Simulation summary

At the PET-OMat-S (machine-learned potential) level, tetragonal La2CoO4 (space group I4/mmm) (-1% uniaxial strain along [100]) shows an elastic strain energy of 0.674 meV per atom and a σ (uniaxial, tension positive) of -1.561 GPa.

According to SCAN, In2GeSiO7 (space group Cm) (+3% biaxial strain in the (001) plane, other dimensions held) (remark: doubtful) has a direction-averaged hole mass m_h (harmonic mean) of 1.773 m_e.

According to LDA, LiAgS (space group F-43m) has a lowest Γ-point phonon frequency excluding acoustic modes (imaginary reported as negative) of 162.7 cm-1.

At the r²SCAN level, B1 LiCl (ε_biax = +2% in the (001) plane, all other strains zero) shows an electron effective mass of 0.47 m_e.